| Compound | Space group | Case | Functional | Remark | Result |
|---|---|---|---|---|---|
| Pd₂Si | P6̄2m | added Os atom, in a Pd site, the original Pd pushed off it | r2SCAN | - | Bader charge on Os -1.12 e; μ(Os) 0 μ_B; relaxation volume 18.2 Å^3; shortest osmium-silicon distance 2.36 Å; shortest osmium-palladium distance 2.90 Å |
| lone zirconium adatom on suspended monolayer 1H-MoTe₂ with a molybdenum monovacancy | - | - | HSE06+rVV10 on r2SCAN+rVV10 geometries | the same calculation in r2SCAN+rVV10 missed its lab check | −ΔE_ads at the most stable site, relative to the free atom 11.56 eV; transition-state energy relative to the isolated atom, for passage through the sheet -5.00 eV; relative energy of the deepest site (zero: adatom on pristine sheet) -8.97 eV; transition-state energy for passing through the sheet, relative to an adatom on the pristine sheet -2.42 eV |
| zinc-blende GaP | - | Li_Ga, total magnetization (μB): 1 for q = -1, 0 for q = -2 | HSE06 | such values missed their lab check | energy of the effective phonon mode at charge -1, 1D configuration coordinate for the -1/-2 transition 16 meV; relaxation energy in charge state -2, from the equilibrium geometry of charge state -1 0.22 eV; Huang–Rhys factor in charge state -2, starting from the geometry of charge state -1 9.3; energy of the effective phonon mode at charge -2, 1D configuration coordinate for the -1/-2 transition 23 meV; luminescence band width at 0 K for capture of an electron by the defect with charge -1 0.19 eV |
| H transfer to the surface (SiH₃Cl* → SiH₂Cl* + H*) on the Si-terminated (112) slab of tetragonal WSi₂ with a preadsorbed Cl layer of 8.0 atoms nm⁻² | - | surface cell area 1.24 nm² | harmonic transition-state theory on optB88-vdW//rev-vdW-DF2 | the same calculation in rev-vdW-DF2 missed its lab check on clean surfaces' barriers; the surface itself rearranges; the layer rearranges into a lower form than its reference; the layer rearranges into a higher form than its reference, and a lower one may exist; the layer has a lower arrangement that the search missed; may include a further rebuilding of the surface | log10 of the site-normalized backward rate constant in s⁻¹ at unit coverages, 300 °C 2.3 |
| amorphous indium-zinc oxide (1:2 In:Zn) | - | O atom (bonded to 4 Zn; 3.94 Å from the defect) at interstitial H (charge +1; as a hydroxyl; nearest metals Zn at 2.4 Å, Zn at 2.4 Å, Zn at 2.5 Å, Zn at 2.6 Å and In at 2.8 Å) | HSE06 on r2SCAN geometries | such values missed their lab check; a learned potential made the glass | C_Q(¹⁷O) -1.89 MHz |
| diamond-cubic Ge | Fd-3m | interstitial Cr, charge +1, 5 unpaired electrons, no free-carrier scattering, 1e20 defects/cm³ | HSE06 (partly with r2SCAN force constants) + T-matrix and Boltzmann transport | the same calculation in r2SCAN missed its lab check on dopants that give free carriers; leaves out scattering by the defect's spin or reorientation | phonon thermal conductivity at room temperature including only the defect's force-constant perturbation and not its mass 53.6 W/mK |
| free-standing (010) slab of monoclinic (P21/c) Hf₀.₅Zr₀.₅O₂ with 6 cation layers | - | alternating Hf/Zr layers, 2 substitution(s) of 2 F for one O per 27 Å² cell on each side | r2SCAN+rVV10 | not checked against measurements | interlayer relaxation between cation layers 1 and 2 relative to the bulk (numbered from the surface with the higher vacuum level) 0.7 %; interlayer relaxation between cation layers 2 and 3 relative to the bulk (numbered from the surface with the higher vacuum level) 0.0 %; interlayer relaxation between cation layers 3 and 4 relative to the bulk (numbered from the surface with the higher vacuum level) 0.0 %; interlayer relaxation between cation layers 4 and 5 relative to the bulk (numbered from the surface with the higher vacuum level) -0.1 %; interlayer relaxation between cation layers 5 and 6 relative to the bulk (numbered from the surface with the higher vacuum level) 0.4 % |
| wurtzite AlN | - | nearest-neighbor Mg_Al–Mg_Al pair, charge -1, spin 1/2, about Cs symmetry, nucleus: Al with 4 N at 1.86 to 1.89 Å, 1.86 Å from the atom with the most spin, mean of 2 alike | HSE06 | - | ²⁷Al CQ 3.07 MHz; quadrupolar asymmetry parameter ηQ 0.59; Voronoi spin population of the atom -0.003 electrons; atomic s spin population ρs (PAW sphere) -0.003 electrons; p-projected spin magnetization within the atom's PAW sphere -0.006 electrons; integrated d spin density inside the atomic PAW sphere 0.004 electrons |
| TaCl₅ on hydroxylated wz-ZnO(101̄0) (3.0 terminal OH, 3.0 bridging OH, 3.0 H₂O per nm²) | - | not dissociated, surface concentration 0.75E14 cm-2 | rev-vdW-DF2//r2SCAN+rVV10 | not checked against measurements; a bond of the surface opens | adsorption energy, defined as E(adsorbate/surface) − E(surface) − E(free adsorbate) -2.09 eV |
| polar orthorhombic ZrO₂ with Ce substituting for 12.5% of the cations | - | (111) epitaxial film, biaxial strain of +2%, alloy modelled by one Zr₂₈Ce₄O₆₄ SQS, spatially uniform switching where the spacer layers turn polar and the polar layers turn into spacers | r2SCAN+rVV10 | - | mean anion shift relative to the cation sublattice 0.481 Å; effective charge of an anion over its travel -1.94 e |
| RP-type layered perovskite Ba₄Ti₃O₁₀ | - | stress-free, space group Fmm2, the ideal Ruddlesden-Popper cell's axes a ≤ b | r2SCAN+rVV10 | not checked against measurements; the cell is polar, so this may be a frozen ferroelectric's response | ionic polarization calculated from formal charges 15.8 μC cm⁻² |
| beta-Ga₂O₃ (C2/m) containing 1.6×10²¹ rhenium atoms per cubic centimeter in place of 4.17% of its gallium atoms | - | periodic supercell, dopant charge state q = 0, site next to 6 O, undoped r2SCAN cell parameters, site point group m, SOC not included | LAK on r2SCAN geometries | not checked against measurements; one dopant per cell can't show mixed charge states; dopant states pin the Fermi level, so the carrier count is an estimate | number of free electrons donated by each dopant atom 0.19 |
| platinum adatom on molybdenum (100) | - | - | transition-state theory on PBEsol | the same calculation in r2SCAN+rVV10 missed its lab check on barriers; a lower route may have been missed | per-path rate constant for hopping in the lowest-barrier direction at 25 °C 5e-06 s⁻¹; per-path rate constant for hopping in the lowest-barrier direction at 100 °C 0.018 s⁻¹; per-path rate constant for hopping in the lowest-barrier direction at 250 °C 190 s⁻¹; per-path rate constant for hopping in the lowest-barrier direction at 400 °C 34000 s⁻¹ |
| gas-phase ligand exchange Hf(N(CH3)2)3Cp + SiH2Cl2 → Hf(N(CH3)2)2CpCl + SiH2ClN(CH3)2 | - | - | ωB97M-V//ωB97X-D3(BJ) | not checked against measurements | 298 K reaction enthalpy -94.4 kJ mol⁻¹; ΔrG(100 °C, 1 bar) -96.0 kJ mol⁻¹; ΔrG(200 °C, 1 bar) -96.5 kJ mol⁻¹; ΔrG(300 °C, 1 bar) -96.9 kJ mol⁻¹; ΔrG(400 °C, 1 bar) -97.3 kJ mol⁻¹ |
| Tb-substituted polar orthorhombic ZrO₂ with Tb on 18.8% of cation sites and 4.69% of the O sites vacant to compensate it | - | fully relaxed (zero stress), one Zr₂₆Tb₆O₆₁ SQS realization, single ferroelectric domain, Voigt axes 1 ∥ long lattice vector and 3 ∥ P counted from fluorite | PBEsol | not checked against measurements; the polar phase is strongly distorted; a more distorted form of the stress-free polar phase is lower | elastic constant C44 61 GPa; elastic constant C55 53 GPa; elastic constant C66 70 GPa |
| a free-standing (10-10) film of 3 cation layers cut from α (corundum, R-3c) Ga2O3 | - | indexed on a 5.0 × 5.0 × 13.4 Å cell, bare | LDA on r2SCAN+rVV10 geometries | not checked against measurements; the film left that phase as it relaxed, and what it became depends on the search | slab energy in excess of the bulk crystal divided by the total area of both surfaces 1.541 J/m2; E_rel (ref. bulk β, C2/m) 1068.6 meV per cation; magnitude of the vacuum-level step across the film 0.60 eV |